First-principles data

orthorhombic Ni3Sn (Pmmn)
functional: DFT (r2SCAN)
states at the Fermi level: 0.57 per eV per atom

HfFe3Si2 (C2/m)
functional: DFT (r2SCAN)
states at the Fermi level: 0.38 per eV per atom

monoclinic Eu2Au2Sn5 (P21/m)
functional: DFT (r2SCAN)
states at the Fermi level: 0.45 per eV per atom

orthorhombic CaPdAl (Pbcm)
functional: DFT (r2SCAN)
states at the Fermi level: 0.37 per eV per atom

monoclinic Hf4Pd2In5 (P2/m)
functional: DFT (r2SCAN)
states at the Fermi level: 0.50 per eV per atom

monoclinic CrRhSe4 (C2/m)
functional: r2SCAN+rVV10
states at the Fermi level: 0.58 per eV per atom

monoclinic Ce4RhBr5 (C2/m)
functional: r2SCAN+U
states at the Fermi level: 0.31 per eV per atom

tetragonal BaZnAlGe2 (I-4m2)
functional: DFT (r2SCAN)
states at the Fermi level: 0.33 per eV per atom